Simulation summary

Compound	Case	Theory	Height of S relative to the top atomic plane of the clean surface [angstrom]	S offset from the lattice site [angstrom]	d$_{min}$(S–Ta) [angstrom]	S Bader charge [e]	Maximum displacement of the host atoms [angstrom]
N-terminated ε-TaN(10$\bar{1}$1) surface with one N atom 0.8 Å below it replaced by S	structural relaxation displaces sulfur from the site	rev-vdW-DF2	1.10	2.13	2.39	-0.90	0.20